Computed values

At the VASP (PBEsol with hybrid band edges) level, CdTe grown at 1000 °C (anion share 0.2) with As at a doping level of 10^17.75 cm⁻³ shows a log₁₀(p/cm⁻³) of 17.34, an EA − EV of 0.0729 eV and a chemical potential excess over saturation of -0.679 eV.
According to r2SCAN+rVV10, Na2Si4O9 (sodium tetrasilicate) in C2, No. 5 has a formation energy from the elements of -2.83 eV per atom.
At the r2SCAN level, Pb5Sn4Te10(0001) in R-3m, No. 166 shows a WF of 5.22 eV.
At the r2SCAN level, CaPaGe3 in Immm, No. 71 shows a net spin moment of 0.00 μB/atom.
At the r2SCAN level, Pd9P in Cm, No. 8 shows a formation energy from the elements of -0.19 eV per atom.
According to r2SCAN+rVV10, the (110) surface of Sc3AlH in Pm-3m has an E_surf of 1.57 J m-2.
At the r2SCAN level, RbHo3Al10C10 in P63/mmc, No. 194 shows a D_calc of 5.11 g/cc and an energy relative to the most stable decomposition products of 45 meV/atom.
According to r2SCAN, MnGaGe in P4/nmm has an atomic volume of 16.2 Å³ per atom.
At the a learned potential, on slabs that it relaxed and DFT didn't level, HoSF in P4/nmm, No. 129 shows a weighted surface energy ⟨γ⟩ from the Wulff construction (slabs optimised with an ML potential, not with DFT) of 0.85 J m-2, an area fraction of the dominant facet family in the Wulff shape (MLIP-relaxed slabs, no DFT relaxation) of 48 %, a Wulff shape flatness (MLIP-relaxed slabs, no DFT relaxation) of 1.22, an elongation of the Wulff polyhedron based on surface slabs relaxed by a machine-learned force field instead of DFT of 1 and an equilibrium morphology sphericity (slabs optimised by ML potential, not by DFT) of 0.91.
According to HSE06, with the vacuum from r2SCAN+rVV10, a (010)-oriented surface of CuAlTe2 (copper aluminum ditelluride) in Pmc21, No. 26 has an IP (HSE06) of 5.07 eV and an electron affinity (EA) from the HSE06 hybrid functional of 3.33 eV.
At the r2SCAN+rVV10 level, the (110) surface of RhPb2 in I4/mcm (another cut) shows an E_surf of 0.79 J m-2.
At the r2SCAN level, BaPdH in Cmcm, No. 63 shows a formation energy from the elements of -0.52 eV per atom.
According to r2SCAN, Pd3Ag in Pm-3m, No. 221 has a formation energy from the elements of -0.03 eV per atom.
According to r2SCAN+rVV10, NaYTiO4 in P4/nmm, No. 129 has a net spin moment of 0.00 μB/atom.
At the VASP (PBE) level, a 10-µm-thick 3C-C drift layer doped to 5 × 10¹⁶ cm⁻³ (remark: an upper limit) shows a log₁₀ J_tun at breakdown of -20 A/cm².
At the r2SCAN level, Th3Ge2(201) in P4/mbm, No. 127 shows a WF of 3.31 eV.
According to r2SCAN+rVV10, WSiO5(10-1) in Cc, No. 9 (remark: may be polar) has an E_surf of 1.72 J m-2.
According to PBEsol, 3 µm of 2H-AlN, doped to 1e16 cm⁻³ has an energy relative to the constituent binaries of 0.0 meV/atom.
According to r2SCAN, HoAsO4 in I41/amd (remark: 4f levels left out) has a computed E_gap of 4.73 eV.
According to VASP (PBEsol with hybrid band edges), a 4H-SiC crystal grown at 2000 °C (anion share 1) with Al incorporated at 10^18.1 cm⁻³ has a log₁₀(p/cm⁻³) of 15.95, a log₁₀(compensating charge density/cm⁻³) of 14.41 and a chemical potential excess over saturation of -1.48 eV.
According to PBEsol, the Pd/Co3/Re2 stack under −1.5% strain has a strain energy of the magnetic and capping layers of 1.90 J m-2.
At the r2SCAN+rVV10 level, PbSbF5 in Pbcm, No. 57 shows a self-trapping energy EST of a hole of 1.37 eV and a self-trapped hole level depth of 3.04 eV.
According to HSE06, Mg2ZnO3 in P-3m1, No. 164 has a computed E_gap of 4.97 eV.
According to r2SCAN, BaNi2As2 in P4/mmm, No. 123 has an atomic volume of 19.9 Å³ per atom.
According to our DFT code (PBEsol), TiN: the TiN(001) surface with 1 N, 1 O and 2 H added, structure 42b232 has an energy relative to the starting structure of -2.15 eV.
At the VASP (PBEsol with hybrid band edges) level, as-grown Si:Ga (Ga concentration 10^20.11 cm⁻³, growth at 720 °C) shows a log₁₀(p/cm⁻³) of 20.10, an EA − EV of 0.0431 eV and a log₁₀(compensating charge density/cm⁻³) of 17.84.
According to PBE, RbPt2Ge2(001) in I4/mmm, No. 139 (alternate slab termination) has an E_surf of 0.41 J m-2.
According to r2SCAN, SrNpN2 in R-3m, No. 166 has a net spin moment of 0.75 μB/atom.
According to r2SCAN, Nb2In2C in R-3m, No. 166 has a net spin moment of 0.00 μB/atom.
At the r2SCAN ΔSCF with a full core hole level, H3C–Si–Si–CH3 dimers at −0.5% strain shows a Si 2p chemical shift for the right-hand atom of 0.28 eV.
At the r2SCAN level, Nd4PO4I in Cmcm, No. 63 (remark: 4f moments left out) shows a net spin moment of 0.00 μB/atom.
At the r2SCAN+rVV10 level, Sr2HfZrSb2 in P-4m2, No. 115 shows a formation energy from the elements of -0.81 eV per atom.